First-principles data

With HSE06, we obtain for an O vacancy holding two H in amorphous In-Ga-Zn oxide (In:Ga:Zn = 2:1:3) (per-site values, averaged) (remark: a learned potential made the glass; not checked against measurements) a reaction energy of H2 gas with the vacancy to fill it, per H atom, charge 0 empty and 0 filled, Fermi level at the conduction band edge (CBM), negative if favorable of 0.20 eV and a reaction energy of H2 gas with the vacancy to fill it, per H atom, charge +2 empty and 0 filled, Fermi level at the conduction band edge (CBM), negative if favorable of 0.42 eV.
Calculations on a single H atom trapped in an O vacancy in amorphous InGaZnO4, cooled at 270 K/ps (per-site values, averaged) with HISS (remark: a learned potential made the glass; not checked against measurements) yield a reaction energy of H2 gas with the vacancy to fill it, per H atom, charge 0 empty and +1 filled, Fermi level at the conduction band edge (CBM), negative if favorable of -0.22 eV and a reaction energy of H2 gas with the vacancy to fill it, per H atom, charge +2 empty and +1 filled, Fermi level at the conduction band edge (CBM), negative if favorable of -1.03 eV.
Calculations on an O vacancy holding one H in amorphous In-Zn oxide (In:Zn = 1:3) (mean over sites) with r2SCAN (remark: a learned potential made the glass; not checked against measurements) yield a reaction energy of H2 gas with the vacancy to fill it, per H atom, charge 0 empty and +1 filled, Fermi level at the conduction band edge (CBM), negative if favorable of -0.85 eV and a reaction energy of H2 gas with the vacancy to fill it, per H atom, charge +2 empty and +1 filled, Fermi level at the conduction band edge (CBM), negative if favorable of -0.14 eV.
With r2SCAN, we obtain for an O vacancy holding one H in amorphous In-Zn oxide (In:Zn = 1:2) (per-site values, averaged) (remark: a learned potential made the glass; not checked against measurements) a reaction energy of H2 gas with the vacancy to fill it, per H atom, charge 0 empty and +1 filled, Fermi level at the conduction band edge (CBM), negative if favorable of -0.81 eV and a reaction energy of H2 gas with the vacancy to fill it, per H atom, charge +2 empty and +1 filled, Fermi level at the conduction band edge (CBM), negative if favorable of -0.07 eV.
With r2SCAN, we obtain for an O vacancy occupied by a single H atom in amorphous In-Ga-Zn-O (In:Ga:Zn = 10:1:1) (per-site values, averaged) (remark: a learned potential made the glass; not checked against measurements) a reaction energy of H2 gas with the vacancy to fill it, per H atom, charge 0 empty and +1 filled, Fermi level at the conduction band edge (CBM), negative if favorable of -0.71 eV and a reaction energy of H2 gas with the vacancy to fill it, per H atom, charge +2 empty and +1 filled, Fermi level at the conduction band edge (CBM), negative if favorable of 0.10 eV.
With HSE06, we obtain for an O vacancy holding two H in amorphous In-Ga-Zn oxide (In:Ga:Zn = 3:1:1) (mean over sites) (remark: a learned potential made the glass; not checked against measurements) a reaction energy of H2 gas with the vacancy to fill it, per H atom, charge 0 empty and 0 filled, Fermi level at the conduction band edge (CBM), negative if favorable of 0.23 eV and a reaction energy of H2 gas with the vacancy to fill it, per H atom, charge +2 empty and 0 filled, Fermi level at the conduction band edge (CBM), negative if favorable of 0.39 eV.
Calculations on an O vacancy holding one H in amorphous Ga-Zn oxide (Ga:Zn = 1:5) (mean over sites) with HSE06 (remark: a learned potential made the glass; not checked against measurements) yield a reaction energy of H2 gas with the vacancy to fill it, per H atom, charge 0 empty and +1 filled, Fermi level at the conduction band edge (CBM), negative if favorable of -0.23 eV and a reaction energy of H2 gas with the vacancy to fill it, per H atom, charge +2 empty and +1 filled, Fermi level at the conduction band edge (CBM), negative if favorable of -1.12 eV.